First-principles data

When Ta3NbO10 (Pm) is calculated with MACE-MPA-0 (machine-learned potential), the formation enthalpy is -2.89 eV atom⁻¹.
When tetragonal NbPdPtRh (I-4m2) is calculated with DFT-LDA (remark: doubtful: it includes the strain energy of another functional's geometry), the formation enthalpy is -0.56 eV atom⁻¹.
When tetragonal Cl5Cs2In (I4mm) is calculated with TPSS (remark: doubtful: it includes the strain energy of another functional's geometry), the formation enthalpy is -1.65 eV atom⁻¹.
When orthorhombic Ir5PtRh2 (C222) is calculated with MACE-MPA-0 (machine-learned potential), the formation enthalpy is 0.00 eV atom⁻¹.
In the lab, AgGaSe2 (I-42d) shows a formation enthalpy of -239.4 kJ/mol (298 K, EMF). We ran PET-OMAD-S (machine-learned potential) on orthorhombic AgGaSe2 and found that its formation enthalpy is -0.41 eV atom⁻¹.
We ran MACE-MPA-0 (machine-learned potential) on Cs4RhO4 (I4/m) (remark: not the ground state) and found that its formation enthalpy is -1.20 eV atom⁻¹.
When monoclinic Al2As4Ga5In3P6 (C2) is calculated with r2SCAN meta-GGA, the formation enthalpy is -0.47 eV atom⁻¹.
We ran HSE06 hybrid DFT on tetragonal CuTe4Y5 (I4/m) (remark: doubtful: it includes the strain energy of another functional's geometry) and found that its formation enthalpy is -1.29 eV atom⁻¹.
We ran DFT-LDA on rhombohedral GaSnTe (R-3m) and found that its formation enthalpy is -0.13 eV atom⁻¹.
When rhombohedral C7Mo2Si5 (R3m) is calculated with r2SCAN meta-GGA, the formation enthalpy is -0.07 eV atom⁻¹.
We ran HSE06 hybrid DFT on triclinic Mo2Ta3W2 (P-1) (remark: doubtful: it includes the strain energy of another functional's geometry) and found that its formation enthalpy is -0.09 eV atom⁻¹.
When monoclinic Cl2IK (C2/c) is calculated with SG4, the formation enthalpy is -1.11 eV atom⁻¹.
We ran SevenNet-0 (machine-learned potential) on Mg4Pt2GaGe (P-6m2) and found that its formation enthalpy is -0.61 eV atom⁻¹.
When monoclinic Cl6HgPdTl2 (C2/m) is calculated with HSE06 hybrid DFT, the formation enthalpy is -0.87 eV atom⁻¹.
We ran r2SCAN meta-GGA on Ta3WN4 (C2) and found that its formation enthalpy is -1.02 eV atom⁻¹.
When PtTaNbTe6 (Cm) is calculated with PET-OMat-S (machine-learned potential) (remark: doubtful: it includes the strain energy of another functional's geometry), the formation enthalpy is -0.36 eV atom⁻¹.
When MoRhCo2 (P3m1) is calculated with SOGGA (remark: doubtful: it includes the strain energy of another functional's geometry), the formation enthalpy is 0.12 eV atom⁻¹.
We ran r2SCAN meta-GGA on tetragonal MnTi2Zr (P4/mmm) and found that its formation enthalpy is -0.02 eV atom⁻¹.
When tetragonal Ga3Mn (P4_2/mnm) is calculated with DFT-LDA (remark: doubtful: it includes the strain energy of another functional's geometry), the formation enthalpy is -0.19 eV atom⁻¹.
We ran HSE06 hybrid DFT on orthorhombic Ba3N3Ta (Cmcm) and found that its formation enthalpy is -0.86 eV atom⁻¹.
When orthorhombic Mg4SeTe3 (Amm2) is calculated with r2SCAN meta-GGA, the formation enthalpy is -1.14 eV atom⁻¹.
When monoclinic Ga3K2NaTe6 (C2/m) is calculated with DFT-LDA (remark: doubtful: it includes the strain energy of another functional's geometry), the formation enthalpy is -0.45 eV atom⁻¹.
We ran DFT-LDA on monoclinic Ag4AlCu4 (Cm) (remark: doubtful: it includes the strain energy of another functional's geometry) and found that its formation enthalpy is 0.04 eV atom⁻¹.
We ran r2SCAN meta-GGA on triclinic As2B4GaP2Sb (P1) and found that its formation enthalpy is -0.12 eV atom⁻¹.
When ZrTaC2 (P4/nmm) is calculated with HSE06 hybrid DFT (remark: doubtful: it includes the strain energy of another functional's geometry), the formation enthalpy is -0.89 eV atom⁻¹.
When hexagonal AuInZr (P6_3/mmc) is calculated with HSE06 hybrid DFT (remark: doubtful: it includes the strain energy of another functional's geometry), the formation enthalpy is -0.48 eV atom⁻¹.
We ran DFT (PBEsol) on rhombohedral C7Mo3Si4 (R3m) and found that its formation enthalpy is 0.14 eV atom⁻¹.
We ran DFT-LDA on CaMgCu (P4/nmm) (remark: doubtful: it includes the strain energy of another functional's geometry) and found that its formation enthalpy is -0.08 eV atom⁻¹.
When Cs2SnBr2Cl2I2 (Fmmm) is calculated with r2SCAN meta-GGA, the formation enthalpy is -1.51 eV atom⁻¹.
We ran r2SCAN+D3(BJ)-ATM+SOC on HfTi5V2N4 (Pm) and found that its formation enthalpy is -1.35 eV atom⁻¹.
When rhombohedral As7BGa5In (R3m) is calculated with HSE06 hybrid DFT, the formation enthalpy is -0.27 eV atom⁻¹.
When orthorhombic GaOSc3 (Cmcm) is calculated with r2SCAN+rVV10, the formation enthalpy is -1.71 eV atom⁻¹.